When Pb3Ca (Pm-3m) is calculated with r²SCAN, the elastic constant C11 is 64.0 GPa, the elastic constant C12 is 31.7 GPa and the elastic constant C44 is 21.5 GPa.